{"compound": "Pd on Ti's site in amorphous Ti42Si8N50", "system": "mean over sites", "method": "DFT-r2SCAN", "remark": "not checked against measurements; a learned potential made the glass; other atoms move most in some hops; some hops differ from the host atom's; only 2 sites gave a value; sites were chosen for an easy hop of the host's atom", "E_a(vacancy hop) − E_a(Ti self-hop), from barrier difference minus vacancy binding [eV]": 0.13}
{"compound": "amorphous In-Ga-O with In:Ga = 3:1", "system": "Ga atom (bonded to 4 O at 1.81 to 1.96 Å), defect-free, quenched sample 8", "method": "HSE06 on r2SCAN geometries", "remark": "such values missed their lab check; a learned potential made the glass", "C_Q (e²qQ/h) of ⁷¹Ga [MHz]": 28.8}
{"compound": "Al2O3 on In0.5Ga0.5As(110)", "system": "As dangling bond (backed by two Ga and one In) with added F (charge -2; 1.7 Å into the In0.5Ga0.5As from the interface; nearest its centre are Ga at 1.5 Å, As at 1.6 Å and F at 1.6 Å) in a stack", "method": "PBEsol on HSE06 geometries", "remark": "atoms' shifts narrowly missed their lab check; one small model of the interface; the alloy is an ordered stand-in; the passivant doesn't stay bonded at the defect; the defect has rebonded away from its first site", "initial-state contribution to the defect-induced Ga 2p binding-energy shift of an atom 1.5 Å from the defect's center [eV]": -1.09, "initial-state contribution to the defect-induced As 3d binding-energy shift of an atom 1.6 Å from the defect's center [eV]": -1.06, "initial-state contribution to the defect-induced In 3d binding-energy shift of an atom 2.0 Å from the defect's center [eV]": -0.68, "defect-induced As 3d core-level binding energy shift (initial-state approximation, single atom at 3.4 Å from the defect centre, lower-valued of 2 groups there) [eV]": -0.62, "mean defect-induced chemical shift of the arsenic 3d binding energy (initial state, 2 atoms, higher-valued of 2 environments at 3.4 Å from the defect centre) [eV]": -0.51, "initial-state contribution to the defect-induced As 3d binding-energy shift of an atom 3.5 Å from the defect's center [eV]": -0.56}
{"compound": "gas-phase reaction Ti(NH2)2I2 + NH3 → Ti(NH2)3I + HI", "method": "ωB97X-D3(BJ)", "length of the new titanium–nitrogen bond in the first reaction product [angstrom]": 1.87, "Mayer bond index for the Ti-N bond formed in the first product": 1.19, "Hirshfeld atomic charge of titanium in product 1 [e]": 0.49, "distance between the newly bonded H and I atoms in the second product [angstrom]": 1.61, "H–I Mayer bond order in the second product (new bond)": 0.99}
{"compound": "SnCu3", "space_group": "Pmmn", "system": "D0a structure, axes b < c < a, in tension along [100], other stresses relaxed", "method": "DFT-r2SCAN", "transverse strain along [010] at 10.6% tensile strain [%]": -2.4, "transverse strain along [010] at 11.2% tensile strain [%]": -2.4, "transverse strain along [010] at 12.5% tensile strain [%]": -2.3}
{"compound": "Ge–Ge bond oxidation in GeH(GeH3)(OH)-GeH3 (a germanium cluster model) by H2SO5 in aqueous solution", "system": "3 further explicit waters, etchant at 1 mol/L, its parts already together, multistep oxidation", "method": "PBE0-D3(BJ)/SMD//B3LYP-D4", "remark": "this method missed its lab check; in ωB97M-V/SMD it lies below a neighboring minimum, so is no barrier from that side", "G(TS2) − G(separated reactants) for H transfer at 25 °C [kJ/mol]": 16.4}
{"compound": "ZnSe", "system": "H interstitial, net spin 0 μB at charge +1 and 1 μB at charge 0", "method": "DFT-r2SCAN", "remark": "a lower electronic state was found; one charge is never the lowest (negative U); from an extrapolated curve; such values missed their lab check", "Franck–Condon shift d_FC in charge state 0, from the geometry of charge state +1 [eV]": 1.12}
{"compound": "the reaction AlHI* → AlI* + H* on Al-terminated Ni2Al3(10-11)", "method": "rev-vdW-DF2", "breaking Al-H bond distance at the TS [angstrom]": 3.00, "ν_imag of the transition state (magnitude, slab frozen) [cm-1]": 249, "zero-point energy contribution to the forward activation barrier [eV]": -0.05}
{"compound": "4H-SiC", "space_group": "P63mc", "system": "C on Si's site next to Ga on Si's site, 4H polytype, charge 0, spin 1/2, on the hexagonal site of Si and the quasi-cubic site of Si, about Cs symmetry, nucleus: C with 4 Si at 1.88 to 1.89 Å, 2.97 Å from the atom with the most spin, mean of 2 alike", "method": "r2SCAN on HSE06 geometries", "Voronoi atomic spin population ρ [electrons]": 0.057}
{"compound": "A-type La2O3", "system": "Si on the La site next to F on the O site, charge +1, spin 1/2, on the O site with 6 La at a mean 2.73 Å, about C1 symmetry, nucleus: La with 7 O at 2.33 to 2.77 Å, 6.69 Å from the atom with the most spin", "method": "PBEsol on HSE06 geometries", "remark": "hardly checked against measurements for such a metal; this charge is never the stable one; the cell is far too small for this state; the orbital term is left out, and may be large; the isotropic part lacks core polarization", "isotropic hyperfine constant a_iso of ¹³⁹La [MHz]": 26.1, "¹³⁹La dipolar hyperfine term A_dip (A∥ = A_iso + 2A_dip) [MHz]": -0.37}
{"compound": "Co", "space_group": "P63/mmc", "system": "under a constant hydrostatic tension of 2 GPa, in shear on (0001) along [1-100], other stresses relaxed, stress and strain counted from the hydrostatic state", "method": "DFT-PBEsol", "μ_tot per 2-atom cell (shear strain γ = 10.5%) [μB]": 3.19, "μ_tot per 2-atom cell (shear strain γ = 14%) [μB]": 3.24}
{"compound": "ZnO", "system": "O vacancy defect next to Ag on the Zn site, charge +2, spin 1/2, about Cs symmetry, nucleus: Zn with 4 O at 1.96 to 1.98 Å, 3.52 Å from the atom with the most spin", "method": "PBEsol on HSE06 geometries", "quadrupole coupling constant of ⁶⁷Zn [MHz]": 2.68, "Voronoi atomic spin population ρ [electrons]": 0.011}